Calculated properties

GGA-PBEsol run on tetragonal MoSi₂ (I4/mmm), Mn(Mo) defect (remark: it's magnetic in only some functionals) finished: local magnetic moment of the Mn defect atom along the cell's = 0.00 μB
RPBE run on cubic Cu (Fm3̄m), Mn(Cu) defect finished: local magnetic moment of the Mn defect atom along the cell's = 3.74 μB
GGA-PBEsol run on cubic Ag (Fm3̄m), Mn(Ag) defect finished: local magnetic moment of the Mn defect atom along the cell's = 4.07 μB
RPBE run on orthorhombic NiSi (Pnma), Mn(Ni) defect finished: local magnetic moment of the Mn defect atom along the cell's = 1.10 μB
RPBE run on cubic CoSi (P2₁3), Mn(Si) defect finished: local magnetic moment of the Mn defect atom along the cell's = 3.23 μB
GGA-PBEsol run on CoSi2 (Fm-3m), Mn on Co's site finished: local magnetic moment of the Mn defect atom along the cell's = 1.17 μB
GGA-PBEsol run on cubic NiAl (Pm3̄m), Mn(Ni) defect (remark: it's magnetic in only some functionals) finished: local magnetic moment of the Mn defect atom along the cell's = 1.55 μB
GGA-PBEsol run on Al (Fm-3m), Mn on Al's site finished: local magnetic moment of the Mn defect atom along the cell's = 2.35 μB
RPBE run on tetragonal CuAl₂ (I4/mcm), Mn(Cu) defect (remark: it's magnetic in only some functionals) finished: local magnetic moment of the Mn defect atom along the cell's = 2.26 μB
RPBE run on cubic Nb (Im3̄m), Mn(Nb) defect (remark: it's magnetic in only some functionals) finished: local magnetic moment of the Mn defect atom along the cell's = 2.54 μB